a single Sn adatom on bare InAs(110) by transition-state theory on HSE06//r2SCAN+rVV10 with r2SCAN+rVV10's prefactor (remark: the same calculation in r2SCAN+rVV10 missed its lab check on barriers; the adatom is metastable, as it's lower once it enters or rearranges the surface) => rate constant k_hop(25 °C) per path, easiest direction 710000 s⁻¹, rate constant k_hop(100 °C) per path, easiest direction 1.4e+07 s⁻¹, rate constant k_hop(250 °C) per path, easiest direction 4e+08 s⁻¹, rate constant k_hop(400 °C) per path, easiest direction 2.6e+09 s⁻¹